Simulation summary

At the RPBE//rev-vdW-DF2 level, Mo(CH2CHCH2)Cp(CO)2 adsorbed on Mo(321) precovered with 1.8 (Cp) per nm² (1.67 nm² cell) (remark: the same calculation in rev-vdW-DF2 missed its lab check on clean surfaces; an adsorbate's ring lies on the surface, and has nearly left its metal; it may split as it lands; an adsorbed state may be short-lived) shows a change in adsorption energy from the clean surface (positive if weaker) of 1.17 eV.

At the r2SCAN+rVV10//rev-vdW-DF2 level, adsorbed Si3H8 on the silicon-terminated (111) surface of C54-phase TiSi2 already bearing 13.2 fluorine adatoms per square nanometer (1.36 nm² cell) (remark: the same calculation in rev-vdW-DF2 missed its lab check on clean surfaces; the surface itself rearranges; the layer rearranges into a lower form than its reference; it may split as it lands; an adsorbed state may be short-lived; the layer has a lower arrangement that the search missed; the search may have missed a lower arrangement of the layer; may include a further rebuilding of the surface; the layer is metastable; it binds differently on the clean surface) shows a change in adsorption energy from the clean surface (positive if weaker) of 0.39 eV.

According to r2SCAN+rVV10//rev-vdW-DF2, SiH3Cl adsorbed on silicon-terminated NbSi2(10-12) after deposition of 13.7 at./nm² of silicon (1.53 nm² cell) (remark: the same calculation in rev-vdW-DF2 missed its lab check on clean surfaces; an adsorbed state may be short-lived; the layer has a lower arrangement that the search missed; it binds differently on the clean surface) has a change in adsorption energy from the clean surface (positive if weaker) of 0.65 eV.

At the RPBE//rev-vdW-DF2 level, CCHCHCHCC adsorbed on Si-terminated tetragonal WSi2(112) precovered with 14.5 Si per nm² (1.24 nm² cell) (remark: the same calculation in rev-vdW-DF2 missed its lab check on clean surfaces; the surface itself rearranges; the layer rearranges into a higher form than its reference, and a lower one may exist; the search may have missed a lower arrangement of the layer; the clean surface was searched harder than the layer) shows a change in adsorption energy from the clean surface (positive if weaker) of 0.02 eV.

At the r2SCAN+rVV10//rev-vdW-DF2 level, H2O on the dmpd-covered Ru(0001) surface (1.3 dmpd nm⁻²) (1.59 nm² cell, dmpd: 2,4-dimethylpentadienyl) (remark: the same calculation in rev-vdW-DF2 missed its lab check on clean surfaces; the clean surface's cell may differ in width) shows a change in adsorption energy from the clean surface (positive if weaker) of 0.10 eV.

At the r2SCAN+rVV10//rev-vdW-DF2 level, Si2H6 adsorbed on Si-terminated CoSi2(111) precovered with 3.4 (EtCp) per nm² (1.49 nm² cell) (remark: the same calculation in rev-vdW-DF2 missed its lab check on clean surfaces; the layer has a lower arrangement that the search missed; the clean surface's cell may differ in width) shows a change in adsorption energy from the clean surface (positive if weaker) of -0.03 eV.

According to r2SCAN+rVV10//rev-vdW-DF2, MoO2Cl2 adsorbed on Si-terminated Mo3Si(110) precovered with 5.9 I per nm² (1.35 nm² cell) (remark: the same calculation in rev-vdW-DF2 missed its lab check on clean surfaces; it may split as it lands; it binds differently on the clean surface) has a change in adsorption energy from the clean surface (positive if weaker) of 2.40 eV.

At the rev-vdW-DF2 level, SiH3Cl adsorbed on Si-terminated MnP-type RhSi(011) (axes b < a < c) precovered with 4.4 PF3 per nm² (1.58 nm² cell) (remark: this method missed its lab check on clean surfaces; an adsorbed state may be short-lived; it binds differently on the clean surface) shows a change in adsorption energy from the clean surface (positive if weaker) of 0.33 eV.

At the rev-vdW-DF2 level, Ni(iPr-amd)2 adsorbed on Al/Ni-terminated NiAl(110) precovered with 2.4 CH3 per nm² (1.64 nm² cell, iPr-amd: N,N'-diisopropylacetamidinate) (remark: this method missed its lab check on clean surfaces; it binds differently on the clean surface) shows a change in adsorption energy from the clean surface (positive if weaker) of -0.36 eV.

According to optB88-vdW//rev-vdW-DF2, SiH3SiH2 adsorbed on Ni/Si-terminated NiSi(111) precovered with 1.9 Me-amd per nm² (1.54 nm² cell, Me-amd: N,N'-dimethylacetamidinate) (remark: the same calculation in rev-vdW-DF2 missed its lab check on clean surfaces; the layer rearranges into a higher form than its reference, and a lower one may exist; the search may have missed a lower arrangement of the layer; the clean surface's cell may differ in width) has a change in adsorption energy from the clean surface (positive if weaker) of 0.03 eV.

At the optB88-vdW//rev-vdW-DF2 level, CHOH adsorbed on a (111) iridium surface already carrying 3.1 acetylacetonate groups per square nanometer (1.61 nm² cell, acac: acetylacetonate) (remark: the same calculation in rev-vdW-DF2 missed its lab check on clean surfaces; the layer rearranges into a lower form than its reference; the layer has a lower arrangement that the search missed; the search may have missed a lower arrangement of the layer; the clean surface's cell may differ in width) shows a change in adsorption energy from the clean surface (positive if weaker) of 0.91 eV.

At the r2SCAN+rVV10//rev-vdW-DF2 level, Rh(hfac)(CO)2 adsorbed on Rh(211) precovered with 5.6 Al per nm² (1.78 nm² cell, hfac: hexafluoroacetylacetonate) (remark: the same calculation in rev-vdW-DF2 missed its lab check on clean surfaces; it may split as it lands; the slab's lower magnetic state isn't used; it binds differently on the clean surface) shows a change in adsorption energy from the clean surface (positive if weaker) of -1.49 eV.